Computed values

Task: estimate the HSE06-D3(BJ)//r2SCAN+rVV10 result for the reaction GaCl2* → GaCl* + Cl* (decomposition of an adsorbed fragment; the group's Cl moves to a surface In atom that is three or more bonds from its site, and its Ga atom bonds to a surface N atom that is two bonds from its site) at two bonded surface atoms (In-H and N-GaCl2) on otherwise clean InN(10-10) surface (slab model with a 1.61 nm² lateral cell) (remark: not checked against measurements; the initial surface has a lower form; the surface rearranged as it relaxed).
Answer: reaction energy -0.56 eV

Q: What does optB88-vdW//rev-vdW-DF2 give for the surface reaction Ni(CH3N(CH3)CH2CHN(CH3)CH3)(ads) → Ni(ads) + CH3N(CH3)CH2CHN(CH3)CH3(ads) on NiAl(100) (Al termination) (remark: this method puts whole depositions too far uphill)?
A: The reaction energy E_rxn, non-interacting separate adsorbates is -0.01 eV.

Task: estimate the optB88-vdW//rev-vdW-DF2 result for the surface reaction ZrI4* + H* → ZrI3* + HI* on D0₂₃-structured ZrAl3(110) terminated by Al (remark: this method puts whole depositions too far uphill).
Answer: reaction energy E_rxn, non-interacting separate adsorbates 1.97 eV

Task: estimate the rev-vdW-DF2 result for the reaction Al(N(CH3)2)2(hfac)* → Al(N(CH3)2)2* + hfac* on Al/Cu-terminated η2-CuAl(001) (axes b < c < a) (hfac: hexafluoroacetylacetonate) (remark: this method puts whole depositions too far uphill).
Answer: reaction energy E_rxn, non-interacting separate adsorbates 0.16 eV